Calculated properties

Q: What does hybrid DFT (HSE06) give for a single Ag atom adsorbed on a suspended 2H-WSe2 monolayer (remark: not checked against measurements)?
A: The formation energy for charge state q = 0, with μ_Ag from face-centered cubic Ag is 2.12 eV.

Task: estimate the hybrid DFT (HSE06) result for Al on B's site beside a vacancy of N in free-standing monolayer h-BN (remark: not checked against measurements).
Answer: formation energy when neutral (from fcc Al, α-B and N2 gas) 7.58 eV

Task: estimate the hybrid DFT (HSE06) result for W on Mo's site beside a vacancy of Te in free-standing monolayer 2H-MoTe2 (remark: a lower bound, as the guest's own compounds aren't counted; not checked against measurements).
Answer: E_form of the neutral defect, Mo-rich, W reference: bcc bulk 2.69 eV and E_form of the neutral defect, Te-rich, W reference: bcc bulk 2.19 eV

Task: estimate the hybrid DFT (HSE06) result for C on S's site beside C on S's site in the same plane in free-standing monolayer 2H-MoS2 (remark: a lower bound, as the guest's own compounds aren't counted; not checked against measurements).
Answer: E_form (neutral), Mo-rich, C from graphite 5.01 eV and E_form (neutral), S-rich, C from graphite 7.94 eV

Q: What does hybrid DFT (HSE06) give for Cr on W's site beside an adatom of H in free-standing monolayer 2H-WS2 (remark: a hybrid suits the metal reservoir poorly; a lower bound, as the guest's own compounds aren't counted; not checked against measurements)?
A: The E_form (neutral, W-rich, Cr ref. bcc Cr, H ref. H2 gas) is 2.21 eV and the E_form (neutral, S-rich, Cr ref. bcc Cr, H ref. H2 gas) is -0.53 eV.